Calculated properties

compound	space group	case	functional	remark	result
La2MnAlO6	P4/mmm	-	r2SCAN	-	density of states within about 0.2 eV of the Fermi level 0.158 states/eV per atom; spin polarisation near the Fermi level 100 %; largest spin moment on one atom 3.442 μB
UNi₂P₂	I4/mmm	+0.75% uniaxial strain along [110]	HSE06	-	density of states within about 0.2 eV of the Fermi level 0.308 states/eV per atom; spin polarisation near the Fermi level 17.78 %; largest spin moment on one atom 2.025 μB
Cu₂In	C2/m	-	r²SCAN-L	-	density of states within about 0.2 eV of the Fermi level 0.265 states/eV per atom
Pt₇Cu	Fm3̄m	-2% uniaxial strain along [111]	HSE06	-	density of states within about 0.2 eV of the Fermi level 0.682 states/eV per atom
Ti₅C₃P₂	R3̄m	-	vdW-DF-cx	-	density of states within about 0.2 eV of the Fermi level 0.513 states/eV per atom
D022 niobium trialuminide	I4/mmm	+0.75% shear strain between [100] and [001]	rev-vdW-DF2	-	density of states within about 0.2 eV of the Fermi level 0.163 states/eV per atom; mean Fermi velocity 2.881 10⁵ m/s; energy relative to the unstrained cell 0.286 meV/atom; shear stress 0.762 GPa
V₃B₄	Immm	at 6 GPa	rSCAN	-	density of states within about 0.2 eV of the Fermi level 0.378 states/eV per atom
VNi₄Si₅	P3m1	-	PBEsol	-	density of states within about 0.2 eV of the Fermi level 0.460 states/eV per atom
Zr₂TaCu₃	P4/mmm	-	r²SCAN+rVV10	doubtful: the cells may be in different spin or electronic states, so their differences needn't come from the stated change	density of states within about 0.2 eV of the Fermi level 1.007 states/eV per atom
SbB₂NAs₂	Imm2	-	PBEsol	-	density of states within about 0.2 eV of the Fermi level 0.253 states/eV per atom
TlFeSe₂	C2/m	-	v2-sregTM	not the ground state; doubtful	density of states within about 0.2 eV of the Fermi level 0.683 states/eV per atom
HfPtNi4	F-43m	-	vdW-DF2	-	density of states within about 0.2 eV of the Fermi level 0.978 states/eV per atom